Task: estimate the PBEsol result for GaAlO₃ (space group Pmn2₁, no. 31) (under biaxial strain of -1% in the (001) plane).
Answer: elastic strain energy 1.748 meV atom⁻¹ and average of the two in-plane principal stresses (tension taken as positive) -1.477 GPa

Task: estimate the PBEsol result for ordered Ta₀.₄Nb₀.₆N (space group P6̄m2, no. 187) (under biaxial strain of +2.4% in the (0001) plane).
Answer: elastic strain energy 28.51 meV atom⁻¹ and average of the two in-plane principal stresses (tension taken as positive) 17.32 GPa

Task: estimate the PET-OMat-S (machine-learned potential) result for LiCu₂P₂ (space group I4/mmm, no. 139) (-1.2% [001] uniaxial strain).
Answer: elastic strain energy 1.150 meV atom⁻¹ and applied uniaxial stress (σ > 0 for tension) -2.100 GPa

Task: estimate the GFN1-xTB (tight binding) result for BAl₃As₄ (space group Amm2, no. 38) (under biaxial strain of +1.5% in the (100) plane).
Answer: elastic strain energy 4.129 meV atom⁻¹ and average of the two in-plane principal stresses (tension taken as positive) 2.252 GPa

Task: estimate the Tersoff (force field) result for GeSi5 (space group C2/m) (+3.6% biaxial strain in the (100) plane, other dimensions held).
Answer: elastic strain energy 33.91 meV atom⁻¹ and average of the two in-plane principal stresses (tension taken as positive) 6.832 GPa

Q: What does EAM (force field) give for FePtNi₆ (space group P4/mmm, no. 123) (+2% [100] uniaxial strain)?
A: The elastic strain energy is 1.600 meV atom⁻¹ and the applied uniaxial stress (σ > 0 for tension) is 2.347 GPa.

Task: estimate the PET-MAD-S 1.6 (machine-learned potential) result for Cu₁₅Al₄ (space group P4/mmm, no. 123) (under biaxial strain of -3% in the (001) plane).
Answer: elastic strain energy 9.106 meV atom⁻¹ and average of the two in-plane principal stresses (tension taken as positive) -4.123 GPa

Task: estimate the PET-OMat-S (machine-learned potential) result for Ba₂ZrSnO₆ (space group Fm3̄m, no. 225) (under biaxial strain of -1% in the (001) plane).
Answer: elastic strain energy 2.802 meV atom⁻¹ and average of the two in-plane principal stresses (tension taken as positive) -3.056 GPa

Q: What does PET-OMat-S (machine-learned potential) give for Sr₃HfZr₂O₉ (space group P4/mmm, no. 123) (+2% [001] uniaxial strain)?
A: The elastic strain energy is 4.820 meV atom⁻¹ and the applied uniaxial stress (σ > 0 for tension) is 5.210 GPa.

Task: estimate the PBEsol result for BiVO₄ (space group P4/nbm, no. 125) (+0.8% [100] uniaxial strain).
Answer: elastic strain energy 0.274 meV atom⁻¹ and applied uniaxial stress (σ > 0 for tension) 0.876 GPa

Q: What does PET-OMat-S (machine-learned potential) give for pyrochlore Dy₂Hf₂O₇ (+0.5% [110] uniaxial strain)?
A: The elastic strain energy is 0.261 meV atom⁻¹ and the applied uniaxial stress (σ > 0 for tension) is 1.242 GPa.

Q: What does EAM (force field) give for FePt2Ni5 (space group P4/mmm) (+1.5% biaxial strain in the (001) plane)?
A: The elastic strain energy is 2.312 meV atom⁻¹ and the average of the two in-plane principal stresses (tension taken as positive) is 2.042 GPa.

Q: What does PBEsol give for Zn₃SSeTe (space group P3m1, no. 156) (under biaxial strain of -1% in the (0001) plane)?
A: The elastic strain energy is 1.998 meV atom⁻¹ and the average of the two in-plane principal stresses (tension taken as positive) is -1.266 GPa.

Task: estimate the PET-OMat-S (machine-learned potential) result for Pb₅Ge₁₁ (space group P3m1, no. 156) ((0001) biaxial strain, ε∥ = +3%, ε⊥ = 0).
Answer: elastic strain energy 16.12 meV atom⁻¹ and average of the two in-plane principal stresses (tension taken as positive) 2.720 GPa

Task: estimate the PBEsol result for NiCu₃Al₄ (space group Pmmm, no. 47) (+1.2% [100] uniaxial strain) (remark: doubtful).
Answer: elastic strain energy 0.698 meV atom⁻¹

Q: What does PBE give for HfWN₂ (space group P6̄, no. 174) (under biaxial strain of +2.4% in the (0001) plane) (remark: doubtful)?
A: The elastic strain energy is 23.99 meV atom⁻¹.